CoB (Pnma, orthorhombic), [001]–[010] shear strain: +3% by MACE-MPA-0 (machine-learned potential) -> lowest optical phonon at the zone centre (negative if imaginary) 173.9 cm⁻¹
Zn₄Cd₂Se₄STe (P1, triclinic), at the lattice parameters of Mg₂Zn₄Se₄STe by PBEsol -> calculated smallest direct gap 1.143 eV